First-principles data

Calculations on a nanosheet of ordered Zr0.5Ti0.5TeSe with PBEsol yield a mixing enthalpy ΔH_mix with respect to ZrTiSe4 and ZrTiTe4 in the same 2D structure of 6.893 meV/atom.
With HSEsol, we obtain for a nanosheet of ordered Zr0.5Ti0.5Te0.75Se1.25 (remark: doubtful: it includes the strain energy of another functional's geometry) a mixing enthalpy ΔH_mix with respect to ZrTiSe4 and ZrTiTe4 in the same 2D structure of 6.561 meV/atom.
With LDA, we obtain for a sheet of ZrTiTe3Se (remark: doubtful: it includes the strain energy of another functional's geometry) a mixing enthalpy ΔH_mix with respect to ZrTiSe4 and ZrTiTe4 in the same 2D structure of -1.380 meV/atom.
With PBE, we obtain for a nanosheet of ordered Zr0.5Ti0.5Te1.75Se0.25 a mixing enthalpy ΔH_mix with respect to ZrTiSe4 and ZrTiTe4 in the same 2D structure of -0.571 meV/atom.